DFT results

We ran LDA on a tetragonal SnGaMn(100) slab in P4/nmm, tetragonal (slab thickness = 8.1 Å) and found that its mean density of states in a window of roughly ±0.2 eV centred on E_F is 0.616 states/eV per atom, its spin polarization near the Fermi level is -18.41 % and its maximum spin magnetic moment on a single atom is 2.472 μB.

When the (10-10) surface of wurtzite ZnO in P63mc (11.4 Å film) is calculated with HSE06@PBE, the calculated E_gap is 2.5 eV. Measurements on bulk ZnO (wurtzite, P63mc) find a band gap of 3.2 eV.

We ran PBEsol on a monoclinic ordered Zr0.5Ti0.5O2(001) slab in P2/c, monoclinic (slab thickness = 10.2 Å) and found that its avg. NN distance r_NN is 1.927 Å, its geometric slab thickness excluding atomic radii is 8.615 Å and its closest atom–atom distance is 1.793 Å.

We ran PET-OMat-S (machine-learned potential) on the (110) surface of zinc-blende GaN in F-43m (6.4 Å film) and found that its surface energy γ is 1.7 J/m².

When an orthorhombic nickel monoboride(001) slab in Cmcm, orthorhombic (slab thickness = 4.5 Å) is calculated with PET-OMat-S (machine-learned potential), the surface energy γ is 2.4 J/m².

We ran rev-vdW-DF2 on a neutral Se vacancy (next to 3 Pt) in TiPtSe4 in P-3m1 (24-atom cell, from the pure elements) (remark: doubtful: it includes the strain energy of another functional's geometry) and found that its ΔE_f is 1.7 eV.

When monoclinic ordered GaTe0.25Se0.75 in Cm, monoclinic is calculated with MACE-MPA-0+D3(BJ) (machine-learned potential) (remark: without LO-TO splitting), the top zone-centre optical mode is 284 1/cm.

When monoclinic Bi2Ag2KCs3 in Pm, monoclinic is calculated with PBE+D3(BJ), the formation energy from the elements is -0.3 eV/atom.